DFT results

formula, space group, system, functional, remark, surface energy per unit area [J m⁻²]
C15 CaAl2, -, "(110) slab, outermost layer a half-occupied layer of Al, subsurface CaAl", DFT-r2SCAN, -, 1.06
tetragonal Pd4Se, P-42_1c, "(102) slab, outermost layer Pd, subsurface Se", DFT-r2SCAN, -, 1.12
monoclinic Li3Ba2NbN4, C2/c, "(001) slab, outermost layer Li, subsurface BaN", DFT-r2SCAN, -, 0.92
orthorhombic BiGe4Te5, Immm, "(013) slab, outermost layer a half-occupied layer of Te, subsurface Ge", r2SCAN+rVV10, -, 0.34
cubic Pd3In7, Im-3m, "(111) slab, outermost layer In, subsurface Pd3In3", DFT-r2SCAN, -, 0.83
K3SbSe3, P213, "(110) surface, ending in K over Se and 2 Se", r2SCAN+rVV10, -, 0.38
rock-salt CeN, -, "(111) slab, outermost layer a half-occupied layer of Ce, subsurface N", DFT-r2SCAN, -, 1.65
vacancy-ordered double perovskite Rb2PdBr6, -, "(110) slab, outermost layer 2 Br, subsurface Rb2PdBr2", r2SCAN+rVV10, -, 0.23
SrMn(SeO4)2, R-3, "(2-1-112) surface, ending in 2 O (out of SrMn(SeO4)2) over SrMnSe2O6 (out of SrMn(SeO4)2) and SrMn(SeO4)2", r2SCAN+U, -, 0.42
orthorhombic Er(SeO3)Cl, Pnma, "(101) slab, outermost layer O (out of SeO), subsurface Se (out of SeO) and Cl", DFT-r2SCAN, -, 0.54
monoclinic ZnSiAsP, Cc, "(010) slab, outermost layer ZnAs, subsurface SiP", DFT-r2SCAN, -, 0.88
triclinic NaP15, P-1, "(1-10) slab, outermost layer a half-occupied layer of P, subsurface 2 P, 2 P, P, a half-occupied layer of P and 2 P", r2SCAN+rVV10, -, 0.23
BaGa(BO3)F2, P63/m, "(10-10) surface, ending in half a plane of Ba over O", DFT-r2SCAN, -, 0.91
rhombohedral Sr3GeN3, R-3, "(01-12) slab, outermost layer Sr, subsurface N", DFT-r2SCAN, -, 0.75
rhombohedral KScO2, R-3m, "(0001) slab, outermost layer a half-occupied layer of K, subsurface O", DFT-r2SCAN, "The ionisation energy lies outside the usual range, so it may be wrong; The electron affinity lies outside the usual range, so it may be wrong", 0.89
monoclinic Hf5N2, C2/c, "(100) slab, outermost layer Hf, subsurface N", DFT-r2SCAN, -, 2.32
hexagonal MgRh6As4, P-6m2, "(11-20) slab, outermost layer RhAs, subsurface Rh", DFT-r2SCAN, -, 1.49
monoclinic BiTeS, C2/m, "(001) slab, outermost layer Bi, subsurface TeS", r2SCAN+rVV10, -, 0.29
orthorhombic LaPS, Pnma, "(100) slab, outermost layer P, subsurface LaS", DFT-r2SCAN, -, 0.69
tetragonal La5Sn3O, I4/mcm, "(001) slab, outermost layer a half-occupied layer of SnO, subsurface 2 La", DFT-r2SCAN, -, 0.96
MnCoB3, Cmcm, "(001) surface, ending in MnCoB3 over MnCoB3", DFT-r2SCAN, -, 2.77
FeCuSb, P4/nmm, "(100) surface, ending in half a plane of FeCuSb over FeCuSb", DFT-r2SCAN, -, 0.99
monoclinic Ba3Ga10GeO20, C2/m, "(100) slab, outermost layer 2 O, subsurface Ba", DFT-r2SCAN, -, 1.24
VAu5, Cmmm, "(010) surface, ending in 2 Au over VAu", DFT-r2SCAN, -, 0.97